[LDA on r²SCAN+rVV10 geometries] 180° domain wall of (010) orientation in Hf₀.₇₅₀Zr₀.₂₅₀O₂ in its polar orthorhombic Pca2_1 structure, tetragonal order parameter reversed, polar layers in phase, local symmetry Pbca, one randomly generated arrangement with 168 sites (remark: not checked against measurements): wall energy = -38 mJ/m², mean barrier for the wall to move one step, held flat (with oxygen crossing the cation plane) = 265 mJ/m²
[RPA@r²SCAN on r²SCAN+rVV10 geometries] the 180° domain wall on (100) in polar orthorhombic (Pca21) Hf0.5Zr0.5O2, with the tetragonal pattern kept and the polar layers in register, cations ordered in planes that alternate along c (remark: not checked against measurements; the cell's two walls differ; in a short cell, with convergence untested): wall energy = 236 mJ/m², barrier for the whole wall to move one step (with oxygen staying in its cation tetrahedron) = 97.0 mJ/m²
[GGA-PBEsol] 180° domain wall of (010) orientation in HfO₂ in its polar orthorhombic Pca2_1 structure, with polar layers in register and the tetragonal pattern intact, strained -2% biaxially in the plane normal to the polar axis (remark: not checked against measurements): wall energy = 472.8 mJ/m², barrier for the whole wall to move one step (with oxygen staying in its cation tetrahedron) = 40.8 mJ/m², change in polarization across the wall (with oxygen staying in its cation tetrahedron) = 120.9 μC/cm²
[r²SCAN+rVV10] the 180° domain wall on (010) in polar orthorhombic (Pca21) ZrO2, with the tetragonal pattern kept and the polar layers shifted by half a cell, strained across the polar axis by +3% along a and 0% along b (remark: not checked against measurements): wall energy = 243.7 mJ/m², barrier for the whole wall to move one step (with oxygen staying in its cation tetrahedron) = 23.5 mJ/m², field that removes the barrier for the whole wall to move at 0 K (with oxygen staying in its cation tetrahedron) = 1.4 MV/cm, change in polarization across the wall (with oxygen staying in its cation tetrahedron) = 93.2 μC/cm², expansion across the wall = 11 pm
[r²SCAN on r²SCAN+rVV10 geometries] 180° domain wall of (010) orientation in Hf₀.₉₈₂Si₀.₀₁₈O₂ in its polar orthorhombic Pca2_1 structure, tetragonal order parameter reversed, polar layers in phase, local symmetry Pbca, one randomly generated arrangement with 168 sites (remark: not checked against measurements): wall energy = -19 mJ/m²
[r²SCAN+rVV10] 180° domain wall parallel to (213̄0) in ZnO (wurtzite, P6_3mc), IDB* structure, kink-kink separation 2.5 cells, kink-mediated wall motion using the existing kinks, ε_biax = +5% (⊥ polar axis) (remark: not checked against measurements): wall energy = 127.7 mJ/m², barrier for the whole wall to move one step = 30.5 mJ/m², field that removes the barrier for the whole wall to move at 0 K = 6.5 MV/cm, change in polarization across the wall = 122.4 μC/cm²
[r²SCAN on r²SCAN+rVV10 geometries] 180° domain wall parallel to (112̄0) in Al₀.₇₅₀Sc₀.₂₅₀N (wurtzite, P6_3mc), {11-20} inversion domain boundary, 240 sites, one random draw of the alloy disorder (remark: not checked against measurements): wall energy = 240 mJ/m², mean barrier for the wall to move one step, held flat = 198 mJ/m²
[LDA on r²SCAN+rVV10 geometries] the 180° domain wall on (21-30) in wurtzite Ga0.815Sc0.185N, an IDB* with a kink every 2½ cells, whose step moves those kinks, one random arrangement of 216 sites (remark: not checked against measurements): wall energy = 291 mJ/m²
[r²SCAN] (101̄0)-oriented 180° wall in LiNbO₃ (R3c), X-wall configuration, biaxial strain η = +1% in the plane perpendicular to the spontaneous polarization (remark: not checked against measurements): wall energy = 193.3 mJ/m², barrier for the whole wall to move one step = 19.8 mJ/m², change in polarization across the wall = 163.3 μC/cm²
[HSE06 on r²SCAN+rVV10 geometries] the 180° domain wall on (10-10) in wurtzite InN, the zigzag inversion boundary IDB*, at +4% biaxial strain across the polar axis (remark: not checked against measurements): wall energy = 158.1 mJ/m², barrier for the whole wall to move one step = 227.2 mJ/m²
[r²SCAN] 180° DW on (110) in tetragonal BaTiO₃, out-of-plane-polarized, biaxial in-plane strain ε∥ = -0.5% (remark: not checked against measurements; the domains themselves are metastable): wall energy = 18.4 mJ/m²
[LDA on r²SCAN+rVV10 geometries] (112̄0)-oriented 180° wall in Li₀.₈₄₁Na₀.₁₅₉NbO₃ (R3c), the Y wall, one random arrangement of 220 sites (remark: not checked against measurements): wall energy = 106 mJ/m², mean barrier for the wall to move one step, held flat = 28 mJ/m²